When the reaction AlH3(N(CH3)3)* → AlH3* + N(CH3)3* on Rh(111) precovered with 2.5 Me-amd per nm² (1.57 nm² cell, Me-amd: N,N'-dimethylacetamidinate) is calculated with optB88-vdW//rev-vdW-DF2 (remark: the same calculation in rev-vdW-DF2 missed its lab check on clean surfaces' barriers; it may split as it lands; no saddle, and the path may rise further), the energy of the highest point on the proposed path relative to the adsorbed reactant is 1.16 eV.
We ran RPBE//rev-vdW-DF2 on splitting of Si3H8* into SiH3SiH2* + SiH3* on the mixed silicon/titanium-terminated Ti5Si3(0001) surface (remark: the program warned about an electronic state; it probably has a faster way to split; no saddle, as the path falls straight to the products) and found that its energy of the highest point on the proposed path relative to the adsorbed reactant is 0.19 eV and its E_max of the proposed path vs. gas-phase reactant is -1.28 eV.
We ran RPBE//rev-vdW-DF2 on SiBrI* → SiBr* + I* on the Mo/Si-terminated (110) surface of tetragonal MoSi2 (remark: no saddle, as the path falls straight to the products) and found that its energy of the highest point on the proposed path relative to the adsorbed reactant is 0.14 eV.
We ran rev-vdW-DF2 on the reaction Al(N(CH3)2)I2* → Al(N(CH3)2)I* + I* on Al-terminated D023-ZrAl3(110) (remark: this method missed its lab check; no saddle was found on the path; the top lies below the separated reactants or products) and found that its energy of the highest point on the proposed path relative to the adsorbed reactant is -0.07 eV and its E_max of the proposed path vs. gas-phase reactant is -2.91 eV.